Calculated properties

crystal, symmetry, case, functional, remark, result
MoSi₂, "I4/mmm, No. 139", "manganese diffusion by exchange with a vacancy, substitutional on the Mo site, paired with a Mo vacancy, chemical potentials limited by the elemental phases or spontaneous vacancy formation, competing compounds neglected", r2SCAN, this method missed its lab check; may not be converged with the cell's size; an upper bound; a lower path may be missing; diffusion in real samples may be far faster, "activation energy of diffusion with equilibrium vacancies, Mo-rich 10.16 eV; activation energy of diffusion with equilibrium vacancies, Si-rich 8.75 eV"
Hf, P63/mmc, "Zr migration by the vacancy mechanism, on Hf's site, paired with a vacancy of Hf", RPBE on r2SCAN geometries, the same calculation in r2SCAN missed its lab check on differences between solutes, diffusion activation energy at the equilibrium vacancy concentration 3.20 eV; extrinsic diffusion activation energy (fixed vacancy concentration) 0.95 eV
Mo₃Al, "Pm-3n, No. 223", "tantalum diffusion by exchange with a vacancy, substitutional on the Mo site, paired with a Mo vacancy, chemical potentials limited by the elemental phases or spontaneous vacancy formation, competing compounds neglected", optB86b-vdW on r2SCAN geometries, the same calculation in r2SCAN missed its lab check; an upper bound; diffusion in real samples may be far faster, "activation energy of diffusion with equilibrium vacancies, Mo-rich 6.60 eV; activation energy of diffusion with equilibrium vacancies, Al-rich 6.30 eV"
Ni₂Si, "Pnma, No. 62", "sodium diffusion by exchange with a vacancy, Ni-substitutional, in a pair with V_Ni, axes chosen so that c > a > b, rich limits at Δμi = 0 or zero vacancy formation energy, whichever is reached first, without other compounds", RPBE on r2SCAN geometries, the same calculation in r2SCAN missed its lab check; diffusion in real samples may be far faster, "activation energy of diffusion with equilibrium vacancies, Ni-rich 2.18 eV; activation energy of diffusion with equilibrium vacancies, Si-rich 1.41 eV"
PtAl₂, "Fm-3m, No. 225", "bismuth diffusion by exchange with a vacancy, substitutional on the Al site, paired with an Al vacancy, chemical potentials limited by the elemental phases or spontaneous vacancy formation, competing compounds neglected", RPBE on r2SCAN geometries, the same calculation in r2SCAN missed its lab check; diffusion in real samples may be far faster, "activation energy of diffusion with equilibrium vacancies, Pt-rich 1.24 eV; activation energy of diffusion with equilibrium vacancies, Al-rich 2.56 eV"
NiSi, "Pnma, No. 62", "platinum diffusion by exchange with a vacancy, initial Pt substitution on the Si sublattice with an Si vacancy, most stable pair places Pt on a Ni site, setting b < a < c, chemical-potential bounds set by the pure elements or zero vacancy formation energy, no other compounds considered", PBEsol on r2SCAN geometries, the same calculation in r2SCAN missed its lab check; may not be converged with the cell's size; diffusion in real samples may be far faster, "activation energy of diffusion with equilibrium vacancies, Ni-rich 1.96 eV; activation energy of diffusion with equilibrium vacancies, Si-rich 3.14 eV"
NbAl₃, "I4/mmm, No. 139", "lanthanum diffusion by exchange with a vacancy, substitutional on the Al site, paired with an Al vacancy, chemical potentials limited by the elemental phases or spontaneous vacancy formation, competing compounds neglected", RPBE on r2SCAN geometries, the same calculation in r2SCAN missed its lab check; diffusion in real samples may be far faster, "activation energy of diffusion with equilibrium vacancies, Nb-rich 2.92 eV; activation energy of diffusion with equilibrium vacancies, Al-rich 3.48 eV"
Au, "Fm-3m, No. 225", "hafnium diffusion by exchange with a vacancy, on the Au sublattice, in a pair with one Au vacancy", PBEsol on r2SCAN geometries, the same calculation in r2SCAN missed its lab check on differences between solutes, diffusion activation energy at the equilibrium vacancy concentration 2.13 eV; extrinsic diffusion activation energy (fixed vacancy concentration) 1.47 eV
RuSi, Pm-3m, "Fe migration by the vacancy mechanism, on Ru's site, paired with a vacancy of Ru, rich limits set by the pure elements or spontaneous vacancies, ignoring other compounds", PBEsol on r2SCAN geometries, the same calculation in r2SCAN missed its lab check; an upper bound; diffusion in real samples may be far faster, "activation energy of diffusion with equilibrium vacancies, Ru-rich 5.31 eV; activation energy of diffusion with equilibrium vacancies, Si-rich 4.39 eV"
Ti₂CN, "I4₁/amd, No. 141", "magnesium diffusion by exchange with a vacancy, alloy with ordered site occupancy, diffusing atom at a Ti lattice site, forming a pair with a missing Ti atom", optB86b-vdW on r2SCAN geometries, the same calculation in r2SCAN missed its lab check; diffusion in real samples may be far faster, Q with thermal equilibrium vacancies (relative to bulk Ti) 10.23 eV
Zr, "P6₃/mmc, No. 194", "magnesium diffusion by exchange with a vacancy, on the Zr sublattice, in a pair with one Zr vacancy", PBEsol on r2SCAN geometries, the same calculation in r2SCAN missed its lab check on differences between solutes, diffusion activation energy at the equilibrium vacancy concentration 2.82 eV; extrinsic diffusion activation energy (fixed vacancy concentration) 0.64 eV
TaC, Fm-3m, "Hf migration by the vacancy mechanism, on Ta's site, paired with a vacancy of Ta, rich limits set by the pure elements or spontaneous vacancies, ignoring other compounds", optB86b-vdW on r2SCAN geometries, the same calculation in r2SCAN missed its lab check; diffusion in real samples may be far faster, "activation energy of diffusion with equilibrium vacancies, Ta-rich 8.65 eV; activation energy of diffusion with equilibrium vacancies, C-rich 8.05 eV"
RuTi, "Pm-3m, No. 221", "scandium diffusion by exchange with a vacancy, substitutional on the Ti site, paired with a Ti vacancy, chemical potentials limited by the elemental phases or spontaneous vacancy formation, competing compounds neglected", PBEsol on r2SCAN geometries, the same calculation in r2SCAN missed its lab check; an upper bound; diffusion in real samples may be far faster, "activation energy of diffusion with equilibrium vacancies, Ru-rich 4.85 eV; activation energy of diffusion with equilibrium vacancies, Ti-rich 6.36 eV"
Nb₄N₃, "I4/mmm, No. 139", "calcium diffusion by exchange with a vacancy, substitutional on the Nb site, paired with a Nb vacancy, chemical potentials limited by the elemental phases or spontaneous vacancy formation, competing compounds neglected", r2SCAN, this method missed its lab check; diffusion in real samples may be far faster, "activation energy of diffusion with equilibrium vacancies, Nb-rich 5.10 eV; activation energy of diffusion with equilibrium vacancies, N-rich 3.47 eV"
WC, "P-6m2, No. 187", "zirconium diffusion by exchange with a vacancy, substitutional on the W site, paired with a W vacancy, chemical potentials limited by the elemental phases or spontaneous vacancy formation, competing compounds neglected", PBEsol on r2SCAN geometries, the same calculation in r2SCAN missed its lab check; may not be converged with the cell's size; diffusion in real samples may be far faster, "activation energy of diffusion with equilibrium vacancies, W-rich 10.10 eV; activation energy of diffusion with equilibrium vacancies, C-rich 9.60 eV"
VN, "P-6m2, No. 187", "iron diffusion by exchange with a vacancy, substitutional on the V site, paired with a V vacancy, chemical potentials limited by the elemental phases or spontaneous vacancy formation, competing compounds neglected", PBEsol on r2SCAN geometries, the same calculation in r2SCAN missed its lab check; diffusion in real samples may be far faster, "activation energy of diffusion with equilibrium vacancies, V-rich 7.19 eV; activation energy of diffusion with equilibrium vacancies, N-rich 4.44 eV"
RhSi, Pnma, "Au migration by the vacancy mechanism, on Si's site, paired with a vacancy of Si, axes b < a < c, rich limits set by the pure elements or spontaneous vacancies, ignoring other compounds", optB86b-vdW on r2SCAN geometries, the same calculation in r2SCAN missed its lab check; diffusion in real samples may be far faster, "activation energy of diffusion with equilibrium vacancies, Rh-rich 1.79 eV; activation energy of diffusion with equilibrium vacancies, Si-rich 3.35 eV"
ZrC, "Fm-3m, No. 225", "bismuth diffusion by exchange with a vacancy, substitutional on the C site, paired with a C vacancy, chemical potentials limited by the elemental phases or spontaneous vacancy formation, competing compounds neglected", RPBE on r2SCAN geometries, the same calculation in r2SCAN missed its lab check; diffusion in real samples may be far faster, "activation energy of diffusion with equilibrium vacancies, Zr-rich 3.08 eV; activation energy of diffusion with equilibrium vacancies, C-rich 3.95 eV"
W, "Im-3m, No. 229", "antimony diffusion by exchange with a vacancy, on the W sublattice, in a pair with one W vacancy", optB86b-vdW on r2SCAN geometries, the same calculation in r2SCAN missed its lab check on differences between solutes, diffusion activation energy at the equilibrium vacancy concentration 4.66 eV; extrinsic diffusion activation energy (fixed vacancy concentration) 1.39 eV
RhAl, "Pm-3m, No. 221", "niobium diffusion by exchange with a vacancy, substitutional on the Rh site, paired with a Rh vacancy, chemical potentials limited by the elemental phases or spontaneous vacancy formation, competing compounds neglected", PBEsol on r2SCAN geometries, the same calculation in r2SCAN missed its lab check; an upper bound; diffusion in real samples may be far faster, "activation energy of diffusion with equilibrium vacancies, Rh-rich 5.40 eV; activation energy of diffusion with equilibrium vacancies, Al-rich 3.46 eV"
TiN, Fm-3m, "Bi migration by the vacancy mechanism, on N's site, paired with a vacancy of N, rich limits set by the pure elements or spontaneous vacancies, ignoring other compounds", PBEsol on r2SCAN geometries, the same calculation in r2SCAN missed its lab check; diffusion in real samples may be far faster, "activation energy of diffusion with equilibrium vacancies, Ti-rich 2.69 eV; activation energy of diffusion with equilibrium vacancies, N-rich 5.22 eV"
Ta₂AlC, "P6₃/mmc, No. 194", "cadmium diffusion by exchange with a vacancy, on the Al sublattice, in a pair with one Al vacancy", RPBE on r2SCAN geometries, the same calculation in r2SCAN missed its lab check; diffusion in real samples may be far faster, Q with thermal equilibrium vacancies (relative to bulk Al) 3.39 eV
W₂C, "P-31m, No. 162", "yttrium diffusion by exchange with a vacancy, substitutional on the W site, paired with a W vacancy, chemical potentials limited by the elemental phases or spontaneous vacancy formation, competing compounds neglected", r2SCAN, this method missed its lab check; diffusion in real samples may be far faster, "activation energy of diffusion with equilibrium vacancies, W-rich 4.26 eV; activation energy of diffusion with equilibrium vacancies, C-rich 4.22 eV"
Ni2Al3, P-3m1, "Os migration by the vacancy mechanism, on Ni's site, paired with a vacancy of Ni, rich limits set by the pure elements or spontaneous vacancies, ignoring other compounds", optB86b-vdW on r2SCAN geometries, the same calculation in r2SCAN missed its lab check; diffusion in real samples may be far faster, "activation energy of diffusion with equilibrium vacancies, Ni-rich 4.71 eV; activation energy of diffusion with equilibrium vacancies, Al-rich 3.17 eV"
Ta₂N, "P-31m, No. 162", "hafnium diffusion by exchange with a vacancy, substitutional on the Ta site, paired with a Ta vacancy, chemical potentials limited by the elemental phases or spontaneous vacancy formation, competing compounds neglected", PBEsol on r2SCAN geometries, the same calculation in r2SCAN missed its lab check; diffusion in real samples may be far faster, "activation energy of diffusion with equilibrium vacancies, Ta-rich 6.44 eV; activation energy of diffusion with equilibrium vacancies, N-rich 4.85 eV"
OsAl, "Pm-3m, No. 221", "potassium diffusion by exchange with a vacancy, substitutional on the Al site, paired with an Al vacancy, chemical potentials limited by the elemental phases or spontaneous vacancy formation, competing compounds neglected", PBEsol on r2SCAN geometries, the same calculation in r2SCAN missed its lab check; diffusion in real samples may be far faster, "activation energy of diffusion with equilibrium vacancies, Os-rich 4.58 eV; activation energy of diffusion with equilibrium vacancies, Al-rich 5.28 eV"
MoC, P-6m2, "Ca migration by the vacancy mechanism, on Mo's site, paired with a vacancy of Mo, rich limits set by the pure elements or spontaneous vacancies, ignoring other compounds", PBEsol on r2SCAN geometries, the same calculation in r2SCAN missed its lab check; diffusion in real samples may be far faster, "activation energy of diffusion with equilibrium vacancies, Mo-rich 8.75 eV; activation energy of diffusion with equilibrium vacancies, C-rich 8.30 eV"
ZrSi₂, "Cmcm, No. 63", "scandium diffusion by exchange with a vacancy, on Zr's site, paired with a Zr vacancy, axes c < a < b, rich limits from the pure elements or spontaneous vacancy formation, competing phases ignored", PBEsol on r2SCAN geometries, the same calculation in r2SCAN missed its lab check; diffusion in real samples may be far faster, "activation energy of diffusion with equilibrium vacancies, Zr-rich 8.83 eV; activation energy of diffusion with equilibrium vacancies, Si-rich 6.55 eV"
NiAl, "Pm-3m, No. 221", "osmium diffusion by exchange with a vacancy, Os_Al + V_Al start, lowest-energy pair with Os on the Ni site, rich limits from the elemental phases or spontaneous vacancy formation, competing phases ignored", PBEsol on r2SCAN geometries, "the same calculation in r2SCAN missed its lab check; a lower, disordered structure isn't counted; an upper bound; diffusion in real samples may be far faster", "activation energy of diffusion with equilibrium vacancies, Ni-rich 2.67 eV; activation energy of diffusion with equilibrium vacancies, Al-rich 3.79 eV"
Os, "P6₃/mmc, No. 194", "zinc diffusion by exchange with a vacancy, on the Os sublattice, in a pair with one Os vacancy", RPBE on r2SCAN geometries, the same calculation in r2SCAN missed its lab check on differences between solutes, diffusion activation energy at the equilibrium vacancy concentration 5.52 eV; extrinsic diffusion activation energy (fixed vacancy concentration) 2.45 eV
TaSi2, P6222, "Cd migration by the vacancy mechanism, on Si's site, paired with a vacancy of Si, rich limits set by the pure elements or spontaneous vacancies, ignoring other compounds", PBEsol on r2SCAN geometries, the same calculation in r2SCAN missed its lab check; diffusion in real samples may be far faster, "activation energy of diffusion with equilibrium vacancies, Ta-rich 2.26 eV; activation energy of diffusion with equilibrium vacancies, Si-rich 3.13 eV"
HfC, "Fm-3m, No. 225", "yttrium diffusion by exchange with a vacancy, substitutional on the Hf site, paired with a Hf vacancy, chemical potentials limited by the elemental phases or spontaneous vacancy formation, competing compounds neglected", PBEsol on r2SCAN geometries, the same calculation in r2SCAN missed its lab check; a lower path may be missing; diffusion in real samples may be far faster, "activation energy of diffusion with equilibrium vacancies, Hf-rich 12.59 eV; activation energy of diffusion with equilibrium vacancies, C-rich 11.37 eV"